With rev-vdW-DF2//r2SCAN+rVV10, we obtain for the reaction O-H* + Hf(NMe2)4 → O-Hf(NMe2)3* + HNMe2 (Hf(NMe2)4 = tetrakis(dimethylamido)hafnium) at a full inhibitor layer of aniline (bound by aniline + OH* → C6H6N* + H2O; 4.3 per nm²) on amorphous InGaZnO4 with 6.9 OH per nm² (1.16 nm² cell) (remark: not checked against measurements; may be too low, as electrons probably enter the slab's coarsely sampled conduction band; one patch of a glass that a learned potential made; the slab has a lower form) a reaction energy (from the separated reactants to the adsorbed products) of 2.05 eV and a reaction energy (from the separated reactants to the separated products) of 1.37 eV.
With RPBE//rev-vdW-DF2, we obtain for the reaction Pt(acac)2* + H* → Pt(acac)* + Hacac* on Si-terminated PtSi(011) (axes b < a < c) (Hacac: acetylacetone (enol), acac: acetylacetonate) (remark: this method puts whole depositions too far uphill) a reaction energy (each species adsorbed separately) of -2.01 eV.
With r2SCAN+rVV10, we obtain for the reaction O-H* + Ru(tmm)(CO)3 → O-Ru(CO)3(tmm·H)* (Ru(tmm)(CO)3 = tricarbonyl(trimethylenemethane)ruthenium) at a full inhibitor layer of acetylacetone (enol) (bound by Hacac + OH* → C5H7O2* + H2O; 2.8 per nm²) on model native oxide of Cu: Cu2O(100), bridging OH coverage 5.6 per nm² (surface cell area 1.43 nm²) (remark: not checked against measurements) a reaction energy (from the separated reactants to the adsorbed products) of 1.78 eV.
Calculations on the loss of one H atom from adsorbed HCOO to the W(110) surface, leaving CO2* and H* with optB88-vdW//rev-vdW-DF2 (remark: not checked against measurements) yield a reaction energy (each species adsorbed separately) of -0.11 eV.